Calculated properties

With r2SCAN, we obtain for C14 Laves phase TiFe2 in P63/mmc an average volume of titanium atoms by Bader partitioning of 10.9 Å^3 and an average volume of iron atoms by Bader partitioning of 14.5 Å^3.
Calculations on Ca5AgIn4 in P4/mmm with r2SCAN yield an average volume of calcium atoms by Bader partitioning of 15.5 Å^3, an average volume of silver atoms by Bader partitioning of 36.7 Å^3 and an average volume of indium atoms by Bader partitioning of 40.6 Å^3.
Calculations on CaZn2Ga2 in I4/mmm with r2SCAN yield an average volume of calcium atoms by Bader partitioning of 14.4 Å^3, an average volume of zinc atoms by Bader partitioning of 17.9 Å^3 and an average volume of gallium atoms by Bader partitioning of 22.0 Å^3.
Calculations on Ir2CrAl in P4/mmm with r2SCAN yield an average volume of iridium atoms by Bader partitioning of 20.3 Å^3, an average volume of chromium atoms by Bader partitioning of 9.4 Å^3 and an average volume of aluminum atoms by Bader partitioning of 4.1 Å^3.
With r2SCAN, we obtain for UIrSi3 in I4mm an average volume of uranium atoms by Bader partitioning of 20.2 Å^3, an average volume of iridium atoms by Bader partitioning of 24.4 Å^3 and an average volume of silicon atoms by Bader partitioning of 13.7 Å^3.
Calculations on Ni3AuGa2 in P4/mmm with r2SCAN yield an average volume of nickel atoms by Bader partitioning of 11.5 Å^3, an average volume of gold atoms by Bader partitioning of 17.7 Å^3 and an average volume of gallium atoms by Bader partitioning of 11.6 Å^3.
With r2SCAN, we obtain for SrAgVO4 in P21/m an average volume of silver atoms by Bader partitioning of 18.4 Å^3, an average volume of strontium atoms by Bader partitioning of 17.6 Å^3, an average volume of vanadium atoms by Bader partitioning of 7.2 Å^3 and an average volume of oxygen atoms by Bader partitioning of 15.5 Å^3.
Calculations on Sc6NiAg2 in Amm2 with r2SCAN yield an average volume of scandium atoms by Bader partitioning of 14.8 Å^3, an average volume of nickel atoms by Bader partitioning of 31.1 Å^3 and an average volume of silver atoms by Bader partitioning of 34.7 Å^3.
With r2SCAN, we obtain for Ba5Au2Zn5 in C2/m an average volume of barium atoms by Bader partitioning of 31.5 Å^3, an average volume of gold atoms by Bader partitioning of 32.9 Å^3 and an average volume of zinc atoms by Bader partitioning of 32.8 Å^3.
Calculations on Co2Pt in Cm with r2SCAN yield an average volume of cobalt atoms by Bader partitioning of 10.7 Å^3 and an average volume of platinum atoms by Bader partitioning of 16.3 Å^3.
Calculations on Tl2SrInCl5 in Cmc21 with r2SCAN+rVV10 yield an average volume of thallium atoms by Bader partitioning of 32.5 Å^3, an average volume of strontium atoms by Bader partitioning of 18.7 Å^3, an average volume of indium atoms by Bader partitioning of 35.7 Å^3 and an average volume of chlorine atoms by Bader partitioning of 34.8 Å^3.
Calculations on La5B3O13 in P63/m with r2SCAN yield an average volume of lanthanum atoms by Bader partitioning of 17.9 Å^3, an average volume of boron atoms by Bader partitioning of 1.2 Å^3 and an average volume of oxygen atoms by Bader partitioning of 13.5 Å^3.
Calculations on Tl3(CO3)F in P63/m with r2SCAN yield an average volume of thallium atoms by Bader partitioning of 28.2 Å^3, an average volume of carbon atoms by Bader partitioning of 3.5 Å^3, an average volume of oxygen atoms by Bader partitioning of 15.0 Å^3 and an average volume of fluorine atoms by Bader partitioning of 13.7 Å^3.
Calculations on C14H17FN2O2S in P21 with r2SCAN+rVV10 yield an average volume of carbon atoms by Bader partitioning of 9.3 Å^3, an average volume of hydrogen atoms by Bader partitioning of 6.5 Å^3, an average volume of oxygen atoms by Bader partitioning of 18.1 Å^3, an average volume of nitrogen atoms by Bader partitioning of 12.3 Å^3, an average volume of sulfur atoms by Bader partitioning of 15.7 Å^3 and an average volume of fluorine atoms by Bader partitioning of 15.9 Å^3.
Calculations on IBr3Cl2 in C2/c with r2SCAN+rVV10 yield an average volume of iodine atoms by Bader partitioning of 37.0 Å^3, an average volume of bromine atoms by Bader partitioning of 32.3 Å^3 and an average volume of chlorine atoms by Bader partitioning of 29.6 Å^3.
Calculations on Nb4O5 in P42/nmc with r2SCAN yield an average volume of niobium atoms by Bader partitioning of 13.1 Å^3 and an average volume of oxygen atoms by Bader partitioning of 10.9 Å^3.
Calculations on ScMgPt5Si2 in P4/mmm with r2SCAN yield an average volume of scandium atoms by Bader partitioning of 11.1 Å^3, an average volume of magnesium atoms by Bader partitioning of 5.2 Å^3, an average volume of platinum atoms by Bader partitioning of 20.7 Å^3 and an average volume of silicon atoms by Bader partitioning of 11.1 Å^3.
With r2SCAN+rVV10, we obtain for La10Re2Br15 in P-1 an average volume of lanthanum atoms by Bader partitioning of 24.1 Å^3, an average volume of rhenium atoms by Bader partitioning of 35.9 Å^3 and an average volume of bromine atoms by Bader partitioning of 41.6 Å^3.
Calculations on HgSnBi2 in R-3m with r2SCAN+rVV10 yield an average volume of mercury atoms by Bader partitioning of 27.8 Å^3, an average volume of tin atoms by Bader partitioning of 28.2 Å^3 and an average volume of bismuth atoms by Bader partitioning of 31.4 Å^3.
With r2SCAN, we obtain for MgZr(SO4)3 in R3c an average volume of magnesium atoms by Bader partitioning of 4.6 Å^3, an average volume of zirconium atoms by Bader partitioning of 10.2 Å^3, an average volume of sulfur atoms by Bader partitioning of 3.4 Å^3 and an average volume of oxygen atoms by Bader partitioning of 16.6 Å^3.
Calculations on CaCu2P2 in P4/nmm with r2SCAN yield an average volume of calcium atoms by Bader partitioning of 12.8 Å^3, an average volume of copper atoms by Bader partitioning of 12.9 Å^3 and an average volume of phosphorus atoms by Bader partitioning of 19.9 Å^3.
Calculations on ordered ScSBr0.5Cl0.5 in Pmm2 with r2SCAN+rVV10 yield an average volume of scandium atoms by Bader partitioning of 10.0 Å^3, an average volume of sulfur atoms by Bader partitioning of 28.5 Å^3, an average volume of bromine atoms by Bader partitioning of 36.5 Å^3 and an average volume of chlorine atoms by Bader partitioning of 31.2 Å^3.
Calculations on NaNd2RuO6 in P21/c with r2SCAN yield an average volume of sodium atoms by Bader partitioning of 7.0 Å^3, an average volume of neodymium atoms by Bader partitioning of 16.4 Å^3, an average volume of ruthenium atoms by Bader partitioning of 9.6 Å^3 and an average volume of oxygen atoms by Bader partitioning of 13.3 Å^3.
Calculations on V6Mn5Ru in Immm with r2SCAN yield an average volume of vanadium atoms by Bader partitioning of 11.3 Å^3, an average volume of manganese atoms by Bader partitioning of 14.6 Å^3 and an average volume of ruthenium atoms by Bader partitioning of 19.8 Å^3.